{"formula": "hydroxylated MgO(111), with 13.1 bridging OH per nm²", "case": "band of the O-H stretch of weakly hydrogen-bonded OH bonded to Hf and three Mg (2 modes per cell) at the reacting site after the step O-H* + HfCl4 → O-HfCl3* + HCl, 0.9 nm² cell", "xc": "r2SCAN+rVV10", "remark": "such values missed their lab check in r2SCAN+rVV10; the product may have lower forms; rough for a hydrogen-bonded group", "Morse-estimated fundamental ν01 [1/cm]": 3487}